derived from perturbation theory for the dielectric response (r2SCAN) gives V$_{5}$SbO$_{15}$ (P4/n) a largest principal refractive index of 2.57 and a largest principal Born charge of V of 9.21 e.